Calculated properties

compound, space group, system, observed, theory, remark, result
LuScIn, P4/nmm, -, -, PBEsol, without LO-TO splitting, highest-frequency Γ mode without LO–TO splitting 232 1/cm
In5N2P2As, R3m, (0001)-plane biaxial strain: +0.8%, -, TASK, -, DOS near EF (about ±0.2 eV) 0.059 states/eV per atom
FeSi-type PtAl, -, uniaxial strain ε = +1.2% along [111], -, MEAM (force field), -, lowest Γ-point phonon frequency excluding acoustic modes (imaginary reported as negative) 88.12 1/cm
Sn9Si, R3m, -, -, PBEsol, without LO-TO splitting, highest-frequency Γ mode without LO–TO splitting 316 1/cm
TiTaMoAl, F-43m, -, -, PBEsol, -, E_form -0.2 eV atom⁻¹
SrMg6Al2, P4/mmm, -, -, vdW-DF-cx, -, volume per atom 24 Å³ per atom
Ti5MoAu2, P-4m2, -, -, LDA, -, E_form -0.4 eV atom⁻¹
Pt2Si3Ge, Pm, -, -, MACE-MPA-0 (machine-learned potential), -, θD from elastic constants 319.8 K
H4SnNI3, R3, -, -, GAM, without LO-TO splitting, highest-frequency Γ mode without LO–TO splitting 3469 1/cm
SrZnOTe, P63mc, -, -, HISS, -, volume per atom 23 Å³ per atom
YScO3, Imma, at a pressure of 5 GPa, -, r²SCAN, -, "lowest Γ-point phonon frequency excluding acoustic modes (imaginary reported as negative) -108.2 1/cm; relative permittivity εr (electronic contribution, averaged over directions) 4.359; polarization-averaged long-wavelength refractive index 2.088"
Sr2Ga2Al2TeS7, Cm, -1.2% uniaxial strain along [100], -, PBEsol, -, "elastic strain energy 0.539 meV atom⁻¹; σ (uniaxial, tension positive) -0.605 GPa"
Mg2HfZrN4, P2/m, +2.4% biaxial strain in the (010) plane, -, PBEsol, -, volume per atom 12 Å³ per atom
BaCuZnIn, R3m, -, -, r²SCAN, -, theoretical density 6.027 g/cm³; mean nearest-neighbour distance 2.810 Å; length of lattice vector a 4.556 Å; unit-cell parameter c 17.53 Å; mean distance d_avg of the 6 nearest atoms from the In site 2.679 Å
Lu2N, I41/amd, -, -, PBEsol, -, bulk elastic modulus 105 GPa
Na2In2TeSe3, C2, -, -, PBEsol+D3(BJ), -, calculated bandgap 1.3 eV
Nb2Sn, Cmmm, -, -, SevenNet-0 (machine-learned potential), -, E_form -0.1 eV atom⁻¹
CoCuAl, P4/nmm, -, -, SevenNet-0 (machine-learned potential), -, G_VRH 39.46 GPa; E_VRH 107.8 GPa; c11 157.6 GPa; c12 135.5 GPa; c13 114.0 GPa; c33 162.6 GPa
Ta2W2Ru, I4/mmm, -, -, LAK, -, calculated bandgap 0.0 eV
Li3MoO3F3, R3, +1% biaxial strain in the (0001) plane, -, r²SCAN, without LO-TO splitting, highest-frequency Γ mode without LO–TO splitting 932 1/cm
TiTaSnSe6, P3m1, -, -, r2SCAN+D3(BJ), -, DOS near EF (about ±0.2 eV) 0.328 states/eV per atom
In3Se2S2, C2/m, -, -, r²SCAN, -, shortest In nearest-neighbour distance 2.662 Å; distance from In to its farthest first-shell neighbor 2.827 Å
MnSe2, P63/mmc, -, "MnSe2 (P-3m1): saturation moment per atom 1.3 μB (monolayer, film, approximate, MBE-grown on GaSe-seeded GaAs)", LDA, not the ground state, net spin moment 0.8 μ_B/atom
Zn2CdHgS3Se, Amm2, (100)-plane biaxial strain: +1.5%, -, PET-OMat-S (machine-learned potential), without LO-TO splitting, highest-frequency Γ mode without LO–TO splitting 274 1/cm
BeGeN2, I-42d, (001)-plane biaxial strain: +2.4%, -, r²SCAN, -, out-of-plane strain normal to (001) -1.928 %
Ga3AlPSb3, Pmm2, -, -, mTASK, -, directional harmonic mean hole mass ⟨1/mh*⟩⁻¹ 0.144 m_0
Fr2NbSeCl5, I4mm, -, -, HSE06, -, calculated bandgap 2.7 eV
CdGa4As4Se, R3m, -, -, PET-OMat-S+D3(BJ) (machine-learned potential), -, volume per atom 24 Å³ per atom
In2Al2N3As, Pmm2, -, -, r²SCAN, -, volume per atom 15 Å³ per atom
Mg5TeSe4, Immm, -, -, PBEsol, without LO-TO splitting, highest-frequency Γ mode without LO–TO splitting 290 1/cm
TiWGe2Si2, F222, -, -, PET-MAD-S 1.6 (machine-learned potential), without LO-TO splitting, highest-frequency Γ mode without LO–TO splitting 372 1/cm
InGa2AlP4, P3m1, -, -, PET-MAD-S 1.6 (machine-learned potential), -, volume per atom 22 Å³ per atom